trigonal Mg5P4Sr(10-12) surface (P-3m1), Mg termination above Mg and P, from the bulk band edges by DFT (r2SCAN) => electron affinity 2.19 eV
orthorhombic SeO2 (selenium dioxide) (P2_12_12_1), (010)-oriented surface, Se termination above O, from the bulk band edges by r2SCAN+rVV10 => electron affinity 3.18 eV
rhombohedral silver bismuth selenide(10-11) surface (R-3m), a half-occupied layer of Ag termination above Se, from the bulk band edges by DFT (r2SCAN) => electron affinity 4.57 eV
orthorhombic FeNi2O12P3Sr(110) surface (Imma), a half-occupied layer of Fe termination above O, from the bulk band edges by hybrid DFT (HSE06) => electron affinity 4.09 eV
orthorhombic Rb2S3 (rubidium trisulfide) (Cmc2_1), (110)-oriented surface, Rb termination above S and S, from the bulk band edges by r2SCAN+rVV10 => electron affinity 2.18 eV
tetragonal Hf7O16Zr(001) surface (I-4m2), 4 O termination above Hf3Zr, from the bulk band edges by DFT (r2SCAN) => electron affinity 3.20 eV
CaSn(BO3)2 (R-3), (0001) surface, ending in half a plane of Ca over BO3, from the bulk band edges by DFT (r2SCAN) => electron affinity 0.30 eV
monoclinic CaO8P2Si(112) surface (C2/m), O termination above O and P, from the bulk band edges by DFT (r2SCAN) => electron affinity 2.42 eV
BaTa2V2O11 (R-3m), (10-14) surface, ending in half a plane of Ta2O6 over V, from the bulk band edges by DFT (r2SCAN) => electron affinity 5.24 eV
orthorhombic Br2Cl2CuRb2(110) surface (Cmce), Cl termination above Br, from the bulk band edges by hybrid DFT (HSE06) => electron affinity 4.79 eV
triclinic BiGd3O7(001) surface (P-1), a half-occupied layer of Bi termination above 2 O, from the bulk band edges by DFT (r2SCAN) => electron affinity 3.53 eV
monoclinic Ba2Ga2O7Si(100) surface (P2_1), a half-occupied layer of Ba termination above O, from the bulk band edges by hybrid DFT (HSE06) => electron affinity -1.48 eV
orthorhombic AlInN2(100) surface (Pmc2_1), InN termination above AlN, from the bulk band edges by DFT (r2SCAN) => electron affinity 3.35 eV
monoclinic CuInMnTe3(010) surface (Cm), CuInMnTe3 termination above CuInMnTe3, from the bulk band edges by hybrid DFT (HSE06) => electron affinity 3.85 eV
alpha-cristobalite silica(100) surface (P4_12_12), O termination above Si, from the bulk band edges by DFT (r2SCAN) => electron affinity 3.03 eV; vs experimental value: SiO2 (phase not stated): electron affinity = 0.9 eV
monoclinic La2Zr2O7 (lanthanum zirconate) (C2/m), (010)-oriented surface, La termination above 2 O, from the bulk band edges by DFT (r2SCAN) => electron affinity 0.84 eV
hexagonal magnesium boron nitride(11-20) surface, Mg3BN3 termination above Mg3BN3, from the bulk band edges by DFT (r2SCAN) => electron affinity 2.50 eV
monoclinic F5RhZn(110) surface (C2/c), Zn termination above F, from the bulk band edges by hybrid DFT (HSE06) => electron affinity 5.94 eV
trigonal FeLaN2(0001) surface (P3_121), a half-occupied layer of La termination above N, from the bulk band edges by hybrid DFT (HSE06) => electron affinity 1.55 eV
tetragonal GeIn2Se(110) surface (I-42d), In termination above GeSe, from the bulk band edges by r2SCAN+rVV10 => electron affinity 4.82 eV
orthorhombic Ba4SSe2Te(001) surface (Imma), Ba2TeSe termination above Ba2SeS, from the bulk band edges by hybrid DFT (HSE06) => electron affinity 2.54 eV
Hg-1212 (Hg-1212), (101)-oriented surface, CuO termination above Ba, from the bulk band edges by hybrid DFT (HSE06) => electron affinity 2.53 eV
tetragonal As4Cd2SiSn(001) surface (I-4), a half-occupied layer of CdSn termination above 2 As, from the bulk band edges by hybrid DFT (HSE06) => electron affinity 4.01 eV
AgAlP2S6 (C2), (001) surface, ending in 3 S over P, from the bulk band edges by hybrid DFT (HSE06) => electron affinity 3.59 eV